crystal	system	functional	remark	net Mo growth per cycle (100 °C) [atoms/nm²]
MoOCl4/N2H4 thermal ALD process for Mo on Mo(110)	doses: 10 Pa for 2 s then 100 Pa for 10 s, with 5 s purges	a mean-field microkinetic model on optB88-vdW//rev-vdW-DF2 (worse than guessing on published processes)	this model missed its lab check; saturation is unsure, as dense layers rebuild the surface; no growth of Mo, with solid MoCl2 favoured; that may be false, as this functional puts deposition too far uphill; not yet steady	0.00